Computed values

| crystal | space group | method | result | expt. |
|---|---|---|---|---|
| tetragonal LiYO<sub>2</sub> | - | r²SCAN | density 4.16 g/cm³; energy above competing phases 30 meV/atom; cohesive energy 5.98 eV/atom | LiYO2 (phase not stated): density 4.12 g/cm³ |
| tetragonal La<sub>4</sub>O<sub>5</sub>Br<sub>2</sub> | P-4m2 | r²SCAN | density 5.79 g/cm³; cohesive energy 6.37 eV/atom | - |
| rhombohedral CsTaO<sub>3</sub> | R3m | r²SCAN | density 8.15 g/cm³; cohesive energy 6.08 eV/atom | - |
| tetragonal CaGa<sub>2</sub>Te<sub>4</sub> | I422 | r²SCAN | density 5.16 g/cm³; energy above competing phases 47 meV/atom; cohesive energy 3.20 eV/atom | - |
| monoclinic Li<sub>3</sub>Cu<sub>4</sub>S<sub>4</sub> | P2/m | r2SCAN+rVV10 | density 4.12 g/cm³; energy above competing phases 28 meV/atom; cohesive energy 3.81 eV/atom; states at Fermi level 0.33 per eV per atom | - |
| trigonal SrCdBiH | P-3m1 | r²SCAN | density 6.67 g/cm³; energy above competing phases 14 meV/atom; cohesive energy 2.42 eV/atom | - |
| beta-ThCl<sub>4</sub> | - | r²SCAN | density 4.48 g/cm³; energy above competing phases 10 meV/atom; cohesive energy 4.74 eV/atom | density 4.59 g/cm³ (tetragonal, 298 K), cohesive energy 4.75 eV per atom (heats of formation) |
| trigonal BaCu<sub>2</sub>S<sub>2</sub> | P-3m1 | r2SCAN+rVV10 | density 5.52 g/cm³; energy above competing phases 90 meV/atom; cohesive energy 4.38 eV/atom | - |